Simulation summary

[DFT-r2SCAN] Co3Ni4 (I4/mmm), +1.6% uniaxial strain along [001]: magnetic moment = 1.2 μB per atom